Calculated properties

PBEsol on r2SCAN geometries gives dissolved Sc in Nb [Im-3m] (remark: the same calculation in r2SCAN missed its lab check on differences between solutes) an equilibrium vacancy-mechanism diffusion activation energy Q, measured from its lowest-energy site of 3.03 eV.
r2SCAN on HSE06 geometries predicts that the N–Nb complex (NO–NbHf) in monoclinic HfO<sub>2</sub> [P2<sub>1</sub>/c, monoclinic] (charge -1, spin 1/2, on the O site with 4 Hf at a mean 2.20 Å, about C1 symmetry, nucleus: O with 2 Hf at 2.01 to 2.14 Å and 1 Nb at 2.05 Å, 2.05 Å from the atom with the most spin) (remark: in a test radical the isotropic part was over 25% off the all-electron value) has an isotropic hyperfine interaction with the oxygen-17 nucleus of -1.07 MHz and an anisotropic part b of the ¹⁷O hyperfine interaction (A∥ = a<sub>iso</sub> + 2b) of -3.88 MHz.